Calculated properties

| Formula | Symmetry | Case | Method | Remark | Result |
|---|---|---|---|---|---|
| cristobalite-like GeSe2 | I-42d | nitrogen interstitial | HSE06 | - | shortest N–Se bond length, q = +1 1.82 angstrom; shortest N–Se bond length, q = 0 1.80 angstrom; shortest N–Ge bond length, q = -1 1.87 angstrom |
| NbSi2 | P6_222 | free-standing 0.58 nm diameter [10-10] nanowire, longitudinal transport at 300 K, one 15-atom Nb5Si10 unit per period | PBEsol + non-self-consistent spin-orbit coupling on rescaled r²SCAN geometries | not checked against measurements; partly reconstructed from the ideal cut | ballistic conductance at -0.2 eV relative to the Fermi level 0.139 G₀; ballistic conductance at -0.1 eV relative to the Fermi level 0.879 G₀; ballistic conductance at +0.1 eV relative to the Fermi level 0.855 G₀; ballistic conductance at +0.2 eV relative to the Fermi level 1.08 G₀ |
| aniline adsorbed on bare β-Si3N4(10-10) | - | coverage 0.76 per nm², intact | ωB97M-V//r²SCAN+rVV10 | not checked against measurements; at best metastable, as a reacted form is lower in r2SCAN+rVV10; a bond of the surface opens | adsorption energy E_ads (negative = exothermic) -2.80 eV |
| added oxygen atom in amorphous Ti38B25N37 | - | in one cell, at the highest saddle of the easiest endless path, with nearby atoms B 1.39, Ti 1.92, Ti 1.99 Å away | r2SCAN | a learned potential made the glass; no mode is imaginary here, as the unstable one also moves the host | oxygen vibrational wavenumber in the fixed host (lowest of three modes) 329 1/cm; frozen-host O vibrational frequency ν_2 (second of three in ascending order) 494 1/cm; ν_max of the three O modes (host fixed) 815 1/cm |
| HCOOH* → CHOH* + O* on Ru(10-15) precovered with 5.9 C2H5/nm² | - | lateral cell area: 1.35 nm² | RPBE//rev-vdW-DF2 | not checked against measurements; the layer rearranges into a higher form than its reference, and a lower one may exist; the layer rearranges into a lower form than its reference; the layer has a lower arrangement that the search missed; the search may have missed a lower arrangement of the layer | ΔE_r (each adsorbed species calculated separately) -0.50 eV |
| beta-Ga2O3 | C2/m | Ti on Ga's site next to a vacancy of Ga, charge +1, spin 1/2, on the Ga site with 4 O at a mean 1.84 Å and the Ga site with 4 O at a mean 1.84 Å, about C2 symmetry, nucleus: O with 4 Ga at 1.88 to 2.09 Å, 2.79 Å from the atom with the most spin, mean of 2 alike | HSE06 | the ground state is unsure; may be spin-contaminated | ¹⁷O A-tensor eigenvalue of smallest magnitude 0.88 MHz; ¹⁷O A-tensor eigenvalue of intermediate magnitude 0.93 MHz; oxygen-17 hyperfine interaction tensor eigenvalue farthest from zero -10.5 MHz; core correction A_1c to the ¹⁷O Fermi-contact hyperfine coupling 2.91 MHz |
| non-crystalline Si2N2O with functional groups at areal densities of 1.7 nm⁻² (NH2), 3.4 nm⁻² (OH) and 3.4 nm⁻² (NH) | - | etch step (*N)(*O)2Si(NH2) + HF(g) + H2O(g) → (*N)(*O)SiF(NH2) + *OH + H2O(g) (HF breaking the Si-O back bond, with H2O as the proton's relay), at the Si atom initially bonded to two O (1.63, 1.64 Å) and two N (1.71, 1.72 Å), 1.63 Å bond cleaved, 1.18 nm² surface cell | transition-state theory on RPBE//r²SCAN+rVV10 | r2SCAN+rVV10 missed its lab check on barriers; a higher saddle may lie on the way; a lower path may exist; its edge-sharing tetrahedra may be unusually reactive; one patch of a glass that a learned potential made; one site of one small amorphous model; the surface is metastable, as it has a lower form | log10 of the rate constant in s⁻¹ for passage from the adsorbed state through the TS at 25 °C -10.2; log10 of the rate constant in s⁻¹ for passage from the adsorbed state through the TS at 250 °C -0.7; log10 of the rate constant in s⁻¹ for passage from the adsorbed state through the TS at 600 °C 4.4 |
| [CH3][N]1[SiH]2[N]([CH3])[C]12[CH3] adsorbed on Ni/Si-terminated NiSi(010) (axes b < a < c) | - | - | r²SCAN+rVV10//rev-vdW-DF2 | the same calculation in rev-vdW-DF2 missed its lab check; a pose with a barely broken bond is lower; some starts fell apart, so it may be short-lived | E_ads (negative if bound) -3.78 eV; formation energy referenced to gas-phase CH4, NH3, SiH4 and H2 2.43 eV |
| HfZrO4 | Pc | Sr on Hf's site next to Sr on Hf's site, polar orthorhombic phase, Hf and Zr in alternate (001) planes, charge -1, spin 1/2, about C1 symmetry, nucleus: Zr with 7 O at 2.02 to 2.29 Å, 3.99 Å from the atom with the most spin | HSE06 | this charge is never the stable one; the isotropic part is numerically unsure by about 3 MHz; the isotropic part lacks core polarization | smallest-magnitude principal value of the ⁹¹Zr hyperfine tensor -13.2 MHz; A(⁹¹Zr) principal value (middle in magnitude) -13.5 MHz; zirconium-91 principal hyperfine coupling (largest in magnitude) -30.8 MHz |
| amorphous-phase In2O3 | - | reaction In-O + HBr → In-Br + H-O of one molecule with one In-O bond, product, typical 2.23 Å bond, attacked In [6 O], leaving O [4 In, 101°, 103° and 114° to the bond] | r²SCAN+rVV10 | a learned potential made the glass; other bonds change too; the molecule falls apart with no barrier; the attacked bond doesn't fully break; the gap nearly closes, so one determinant may be unreliable | In–O distance for the scissile bond (attacked to departing atom) 2.23 angstrom; In–Br distance (attacked atom to the molecule's Br) 2.85 angstrom; separation between the incoming molecule's Br and the transferred H 3.99 angstrom; O···H distance (leaving atom to transferred atom) 1.02 angstrom |
| a-Ga-Zn-O (cation ratio Ga:Zn = 1:1) | - | Ga atom (bonded to 4 O at 1.81 to 1.88 Å) (the lower in coupling of 2 such), defect-free quenched configuration #7 | r2SCAN | such values missed their lab check; a learned potential made the glass; the sign means little, as η is near 1 | ⁷¹Ga quadrupole coupling constant (C_Q) -9.8 MHz; electric-field-gradient (EFG) asymmetry η 0.92 |
| amorphous HfO2 with 6.7 OH per nm² | - | C atom (in C9H17N2Zr; bonded to 3 H and N; C-N 1.47 Å) of the adsorbed product of the step O-H* + ZrCp(NMe2)3 → O-Zr(C5H5)(NMe2)2* + HNMe2, coverage 0.84 per nm² | r²SCAN on r²SCAN+rVV10 geometries | one small patch, and a learned potential made the glass; the product may have lower forms | Q_Bader of C (ground state) 0.26 e; Bader charge on C in the core-hole state, including the charge of the hole -0.82 e; screening electrons gained by the adsorbate with the core hole (Bader count, which overstates charge transfer) 0.13 |
| a-In-Ga-O (cation ratio In:Ga = 1:1) | - | O atom (bonded to 3 In at 2.10 to 2.18 Å), defect-free quenched configuration #7 | HSE06 on r²SCAN geometries | such values missed their lab check; a learned potential made the glass | ¹⁷O quadrupolar coupling constant C_Q 5.99 MHz |
| NH3(ad) on a Rh(211) slab preloaded with 1.7 acac ligands per nm² | - | 1.78 nm² cell, acac: acetylacetonate | optB88-vdW//rev-vdW-DF2 | the same calculation in rev-vdW-DF2 missed its lab check on clean surfaces | E_ads (negative if bound) -1.37 eV |
| wurtzite GaN | - | scandium at the gallium position adjacent to a fluorine interstitial, charge -1, atom: Sc with 1 F at 1.97 Å and 4 N at 2.09 to 2.15 Å, part of the defect | HSE06 ΔSCF on r²SCAN geometries | such values missed their lab check, which had only other elements | Sc 2p binding energy minus that of scandium substituting for gallium in charge state 0 -0.30 eV |
| t-phase HfO2 (P42/nmc) with 6.25% Tm (cation-site basis) and 1.56% compensating O vacancies (O-site basis) | - | fully relaxed, single Hf30Tm2O63 SQS | r²SCAN+rVV10 | this method missed its lab check; linear only in small fields; functionals disagree widely | mean static relative permittivity at constant strain 57.1; ε_min^S (static, smallest principal value) 19.6; second-largest principal static permittivity at constant strain 73.3; maximum principal value of the clamped static dielectric tensor (constant strain) 78.3 |
| a 4-atom In cluster on bare CoSi2(111), ending in a Si-Co-Si trilayer | - | lowest form found, unreacted with the surface | RPBE | the same calculation in r2SCAN+rVV10 missed its lab check | island binding energy per atom with respect to well-separated adatoms (> 0 if bound) -0.10 eV; detachment energy of one atom to an isolated adatom -0.17 eV; cluster binding energy per atom with respect to atoms in vacuum (> 0 if bound) 2.57 eV; energy required to break up into separate 2- and 2-atom clusters on the surface -0.19 eV |
| CH2CHCH adsorbed on Ir(100) | - | - | rev-vdW-DF2 | - | shortest C–Ir bond length between adsorbate and surface 2.04 angstrom; shortest H–Ir bond length between adsorbate and surface 1.86 angstrom; longest C–H bond in the adsorbed species 1.19 angstrom; d_max(C-C) within the adsorbate 1.47 angstrom |
| pristine (110) facet of W | - | ordered monolayer of C6H6O (R-OH → RO* + ½ H2, R = phenyl) | optB88-vdW on rev-vdW-DF2 geometries | not checked against measurements; a small difference, which magnifies errors; at one density or more, a ring has leant over, and binds through its carbons | ΔE_rxn per additional molecule for a coverage change from 3.54 to 4.04 nm⁻² (exothermic if negative) -5.2 eV; ΔE_rxn per additional molecule for a coverage change from 4.04 to 4.72 nm⁻² (exothermic if negative) -1.2 eV |
| InGaZnO4 with an amorphous structure | - | O atom (bonded to 1 In, 1 Ga and 1 Zn; to 1 In, 1 Ga and 2 Zn without the defect; 3.57 Å from the defect) at an O vacancy holding two H (charge 0; as one H on metal and a hydroxyl; the missing O was bonded to 3 In; nearest metals In at 2.0 Å, In at 2.2 Å, In at 2.3 Å, Zn at 3.0 Å and In at 3.2 Å) | HSE06 on r²SCAN geometries | such values missed their lab check; a learned potential made the glass; includes a lasting rearrangement of the glass | ¹⁷O quadrupolar coupling constant C_Q 5.81 MHz |
| rutile TiO2 | - | iridium at the titanium position, charge +2, spin 3/2, about D2h symmetry, nucleus: O with 3 Ti at 1.93 to 2.00 Å, 3.5 Å from the atom with the most spin, mean of 4 alike | HSE06 | - | ¹⁷O isotropic hyperfine coupling constant -0.27 MHz; anisotropic ¹⁷O hyperfine coupling constant b (A∥ = a + 2b) -0.56 MHz; net unpaired spin inside the atomic Voronoi polyhedron 0.008 electrons; p-projected spin magnetization within the atom's PAW sphere 0.007 electrons |
| amorphous SiOₓ with x = 1.5 (modelled as Si44O66) | - | reaction Si-Si + HCl → Si-Cl + H-Si of one molecule with one Si-Si bond, at one 2.33 Å bond picked as typical, with the attacked Si bonded to 3 O and 1 Si, and the leaving Si to 1 O and 3 Si at angles of 104°, 108° and 114° to the bond | r²SCAN+rVV10 | the glass is a bond-switching model; other bonds change too | ZPE of the transition state minus that of the free gas and the empty glass 0.02 eV |
| cubic Sc2O3 | Ia-3 | nitrogen at the oxygen position adjacent to a hydrogen interstitial, charge state 0 | r2SCAN | such values missed their lab check | defect-induced change in the 1s binding energy of one oxygen atom 2.3 Å from the center of the defect (initial-state model, relative to the perfect crystal) 0.05 eV; defect-induced change in the 1s binding energy of one oxygen atom 2.7 Å from the center of the defect (initial-state model, relative to the perfect crystal) -0.06 eV; initial-state O 1s BE shift vs. the perfect crystal (avg. of 2 atoms, 2.8 Å from defect center) 0.01 eV; defect-induced change in the 1s binding energy of one oxygen atom 3.1 Å from the center of the defect (initial-state model, relative to the perfect crystal) 0.03 eV; initial-state O 1s BE shift vs. the perfect crystal (avg. of 2 atoms, 3.2 Å from defect center) 0.01 eV |
| Co2Si | Pnma | randomly placed interstitial O atoms, 3.1 per 100 lattice sites, begun with parallel moments | PBEsol | - | smallest nearest-neighbour separation between oxygen atoms 3.62 angstrom; shortest O–Si distance 1.78 angstrom; shortest O–Co distance 1.97 angstrom; smallest nearest-neighbour separation between silicon atoms 2.77 angstrom; shortest Si–Co distance 2.15 angstrom; smallest nearest-neighbour separation between cobalt atoms 2.37 angstrom |
| gas-phase ion-pair formation e⁻ + HfI(NMe2)3 → HfI(NMe2)2⁻ + NMe2⁺ (rearranged) + e⁻ | - | - | B2GP-PLYP-D3(BJ)//ωB97X-D3(BJ) | not checked against measurements | reaction threshold energy from thermochemistry at 0 K 9.58 eV |
| short-circuited Re(0001)/ZrO2(111)/Re(0001) capacitor with a polar Pca2_1 film | - | 6 cation layers thick, hcp Re strained to match the film, abrupt interfaces, single domain, polarization relative to cubic fluorite | PBEsol on r²SCAN+rVV10 geometries | the same calculation in HSE06 missed its lab check | Schottky barrier for electrons Φ_Bn (P away from the contact) 1.17 eV; φ_Bn at the interface where P points from the film into the electrode 0.99 eV; Φ_p (P pointing away from the interface) 2.65 eV; hole Schottky barrier height with polarization pointing toward the interface 2.83 eV |
| rock salt GaN with P on 2.08% of the anion sites | - | Ga48PN47 supercell, zero stress | r2SCAN | the same calculation in r2SCAN+rVV10 missed its lab check | energy above the wurtzite phase 968.8 meV per formula unit |
| indium vacancy near the interface between Al2O3 and As-terminated In0.5Ga0.5As(001) | - | 2.3 Å into In0.5Ga0.5As from interface 2, lower As-terminated (001) In0.5Ga0.5As against Al2O3, site bonded to 4 As | TASK | one site in one model; one charge is only metastable; includes a wider rearrangement of the stack; the same calculation in HSE06 missed its lab check | E_t − E_v (-2/-3), In0.5Ga0.5As 1.23 eV |
| gaseous Ir(O2CH)3 | - | name: tris(formato)iridium | binary-encounter-Bethe (BEB) theory on G0W0 levels//ωB97X-D3(BJ) | not checked against measurements | electron-impact TICS at 10 eV 0.195 Å²; electron-impact TICS at 12 eV 0.815 Å²; electron-impact TICS at 15 eV 2.71 Å²; electron-impact TICS at 20 eV 6.65 Å²; electron-impact TICS at 30 eV 13.2 Å²; electron-impact TICS at 50 eV 19.3 Å² |
| Mo | Im-3m | Si-C pair (Si on Mo's site and interstitial C), 108-site cell, 1.82 Å separation, no common host neighbours, C with 5 Mo neighbours | r2SCAN | - | change in total relaxation volume on association of the two defects -2.2 Å3; largest shift in position of any host atom 0.26 angstrom; Bader charge on Si 0.38 e; minimum Si-Mo distance 2.56 angstrom; off-center displacement of Si 0.40 angstrom; Bader charge on C -1.90 e |
| aluminum diffusion along the CSL heterointerface of Cu(111) and Ti(0001) | - | 4:3 interface supercell, azimuthal rotation 30°, misfit strain of -0.6% and -0.6% taken up by Ti | PBEsol | the same calculation in r2SCAN missed its lab check; an idealized interface; may depend on the cell's width | segregation energy referenced to the solute's lowest-energy site in bulk Cu (negative values favor segregation) -0.01 eV |
| the fourth transition state in the aqueous cleavage of the Hf-O bond of Hf(OH)3-OHf(OH)3 (a cluster model of HfO2) by H2O2 (keeping its O-O bond) | - | 3 further explicit waters, etchant at 1 mol/L, a path on which the metal first binds the new group; at this point: Hf-O breaks | B3LYP-D4/C-PCM | - | r(Hf–O_leaving) 3.179 angstrom; imaginary frequency (absolute value) 98 1/cm |